Formula; Symmetry; Case; Theory; Result
Ta2ZnAl; #38; -; r²SCAN; "lattice constant a 4.112 Å; lattice constant b 2.980 Å; lattice constant c 10.59 Å; density 11.63 g/cm³; mean distance to the nearest neighbour 2.623 Å; shortest distance from Ta to its first shell of neighbours 2.751 Å"
HfThCl8; #119; +0.5% biaxial strain in the (110) plane; r²SCAN; "lattice constant a 8.237 Å; lattice constant c 7.488 Å; density 4.537 g/cm³; mean distance to the nearest neighbour 2.597 Å; shortest distance from Hf to its first shell of neighbours 2.505 Å; longest distance from Hf to its first shell of neighbours 2.778 Å"
Zr2CdN; Cmcm; -; r²SCAN; "lattice constant a 3.291 Å; lattice constant b 18.10 Å; lattice constant c 4.572 Å; density 7.534 g/cm³; mean distance to the nearest neighbour 2.378 Å"
AsFCl2; Cm; at 3 GPa; rVV10; "lattice constant a 5.769 Å; lattice constant b 10.00 Å; lattice constant c 3.945 Å; density 3.220 g/cm³; mean distance to the nearest neighbour 2.046 Å; shortest distance from Cl to its first shell of neighbours 2.266 Å"
Sr2ScTaO6; #87; -; GGA-PBEsol; "lattice constant a 5.636 Å; lattice constant c 8.129 Å; density 6.393 g/cm³; mean distance to the nearest neighbour 2.113 Å"
AgPS; #62; at 4.5 GPa; HSE; "lattice constant a 11.83 Å; lattice constant b 3.437 Å; lattice constant c 5.795 Å; density 4.819 g/cm³; mean distance to the nearest neighbour 2.163 Å; shortest distance from Ag to its first shell of neighbours 2.385 Å"
Ti2PtNiGe2; R3m; -1% uniaxial strain along [0001]; r²SCAN; "lattice constant a 4.103 Å; lattice constant c 19.91 Å; density 8.491 g/cm³; mean distance to the nearest neighbour 2.450 Å; shortest distance from Ni to its first shell of neighbours 2.398 Å; longest distance from Ni to its first shell of neighbours 2.489 Å"
V3CrRu4; #229; -; GGA-PBEsol; "lattice constant a 5.937 Å; density 9.668 g/cm³; mean distance to the nearest neighbour 2.571 Å"
CuHg2InSe4; #8; -; GGA-PBEsol; "lattice constant a 15.61 Å; lattice constant b 4.199 Å; lattice constant c 7.245 Å; density 7.068 g/cm³; mean distance to the nearest neighbour 2.507 Å; β of the conventional cell 117.6 °"
Cu2NiCo; #123; -; r²SCAN; "lattice constant a 3.467 Å; lattice constant c 3.742 Å; density 9.034 g/cm³; mean distance to the nearest neighbour 2.452 Å"
Ca5Mg; P4/mmm; -; r²SCAN; "lattice constant a 3.992 Å; lattice constant c 14.82 Å; density 1.580 g/cm³; mean distance to the nearest neighbour 3.678 Å; mean distance from Mg to its 8 nearest neighbours 3.432 Å"
ordered Mg0.5Cd1.5SnO4; #166; -; r²SCAN; "lattice constant a 6.335 Å; lattice constant c 16.00 Å; density 6.511 g/cm³; mean distance to the nearest neighbour 2.049 Å"
NaAlSe2; I-42d; -; r²SCAN; "lattice constant a 6.598 Å; lattice constant c 9.616 Å; density 3.298 g/cm³; mean distance to the nearest neighbour 2.517 Å; mean distance from Na to its 4 nearest neighbours 2.897 Å"
ordered Ni2Ge0.5Si0.5; #123; -; r²SCAN; "lattice constant a 3.653 Å; lattice constant c 5.692 Å; density 7.334 g/cm³; mean distance to the nearest neighbour 2.289 Å"
BaAuCu; P-6m2; -; r²SCAN; "lattice constant a 4.566 Å; lattice constant c 4.393 Å; density 8.329 g/cm³; mean distance to the nearest neighbour 2.901 Å"
TiPt2S2Se4; #156; -1% biaxial strain in the (0001) plane; r2SCAN+D3(BJ); "lattice constant a 3.583 Å; lattice constant c 16.69 Å; density 7.320 g/cm³; mean distance to the nearest neighbour 2.465 Å; shortest distance from Ti to its first shell of neighbours 2.437 Å; longest distance from Ti to its first shell of neighbours 2.582 Å"